Computed values

crystal  case  functional  remark  result
surface reaction N₂H₄(ads) + F(ads) → NH₂NH(ads) + HF(ads) on Mo(111)  -  rev-vdW-DF2  -  TS N···H distance (bond cleavage) 1.99 angstrom; H-F bond length in the transition state (forming bond) 0.99 angstrom; ν_imag of the transition state (magnitude, slab frozen) 403 cm^-1; net Bader charge of the adsorbate at the transition state -0.67 e; zero-point vibrational energy correction to the forward reaction barrier -0.10 eV
the reaction Ti(CH3CH(CH3)O)4(NH3)* → Ti(CH3CH(CH3)O)4(NH2)* + H* on N/Ti-terminated TiN(100)  -  rev-vdW-DF2  the barrier may be too low, as DFT didn't follow the whole path  TS N···H distance (bond cleavage) 1.60 angstrom; ν_imag of the transition state (magnitude, slab frozen) 806 cm^-1; net Bader charge of the adsorbate at the transition state -1.25 e; zero-point vibrational energy correction to the forward reaction barrier -0.22 eV
reaction Ta((CH3)3CNH)(NH)* → Ta((CH3)3CNH2)N* on N-terminated ε-TaN(10-11)  -  rev-vdW-DF2  -  TS N···H distance (bond cleavage) 1.31 angstrom; N-H bond length in the transition state (forming bond) 1.37 angstrom; ν_imag of the transition state (magnitude, slab frozen) 1447 cm^-1; net Bader charge of the adsorbate at the transition state 0.03 e; zero-point vibrational energy correction to the forward reaction barrier -0.11 eV
reaction of adsorbed NH₃ with adsorbed O to give adsorbed NH₂ and adsorbed OH on Ir(111) pre-covered with 7.8 O atoms per nm²  supercell area of 1.03 nm²  rev-vdW-DF2  -  TS N···H distance (bond cleavage) 1.39 angstrom; H-O bond length in the transition state (forming bond) 1.14 angstrom; ν_imag of the transition state (magnitude, slab frozen) 633 cm^-1; net Bader charge of the adsorbate at the transition state -0.52 e; zero-point vibrational energy correction to the forward reaction barrier -0.17 eV
dehydrogenation of N₂H₄* to NH₂NH* by adsorbed N,N'-dimethylacetamidinate to form the adsorbed amidine on Ru(0001)  HMe-amd: N,N'-dimethylacetamidine, Me-amd: N,N'-dimethylacetamidinate  rev-vdW-DF2  -  TS N···H distance (bond cleavage) 1.25 angstrom; N-H bond length in the transition state (forming bond) 1.33 angstrom; ν_imag of the transition state (magnitude, slab frozen) 1023 cm^-1; net Bader charge of the adsorbate at the transition state -0.55 e; zero-point vibrational energy correction to the forward reaction barrier -0.14 eV
splitting of surface-bound NH into adsorbed hydrogen and nitrogen atoms on Rh(211)  -  rev-vdW-DF2  -  TS N···H distance (bond cleavage) 1.46 angstrom; ν_imag of the transition state (magnitude, slab frozen) 1150 cm^-1; net Bader charge of the adsorbate at the transition state -0.57 e; zero-point vibrational energy correction to the forward reaction barrier -0.16 eV
the reaction MoO(NH)Cl* → MoO(HCl)N* on Mo/N-terminated β-Mo2N(001)  -  rev-vdW-DF2  -  TS N···H distance (bond cleavage) 2.46 angstrom; Cl-H bond length in the transition state (forming bond) 1.32 angstrom; ν_imag of the transition state (magnitude, slab frozen) 219 cm^-1; net Bader charge of the adsorbate at the transition state -0.84 e; zero-point vibrational energy correction to the forward reaction barrier -0.12 eV